WC run on As (Pm-3m) finished: elastic constant C44 = 25.26 GPa
MACE-MPA-0 (machine-learned potential) run on scandium gallium aluminum oxide (ScGaAl2O6) (R3) finished: elastic constant C44 = 90.38 GPa, Poisson's ratio (Hill average) = 0.288, longitudinal speed of sound in a polycrystal = 8.597 km/s, transverse speed of sound in a polycrystal = 4.687 km/s, elastic Debye temperature = 727.4 K
Stillinger-Weber (force field) run on cadmium mercury telluride (CdHg2Te3) (P3m1) finished: elastic constant C44 = 14.53 GPa, Poisson's ratio (Hill average) = 0.331, longitudinal speed of sound in a polycrystal = 2.951 km/s, transverse speed of sound in a polycrystal = 1.483 km/s, elastic Debye temperature = 153.2 K
PET-OMat-S (machine-learned potential) run on yttrium gallium nitride (Y2GaN3) (I4/mmm), lattice fixed to that of Y2InN3 finished: elastic constant C44 = 94.20 GPa